First-principles data

| Formula | Symmetry | System | Method | Result |
|---|---|---|---|---|
| MnSbS3 | R-3 | -2.4% biaxial strain in the (0001) plane | rVV10 | hole mass (harmonic mean over directions) 1.926 m_e; largest spin moment on one atom 2.423 μB; energy relative to the unstrained cell 11.07 meV/atom; mean in-plane stress, positive in tension -3.608 GPa |
| rhombohedral Pb2SnTiO6 | R3m | +1.6% axial strain along [0001] at fixed cross-section | GGA-PBE | hole mass (harmonic mean over directions) 0.989 m_e; energy relative to the unstrained cell 1.781 meV/atom; uniaxial stress, positive in tension 2.911 GPa |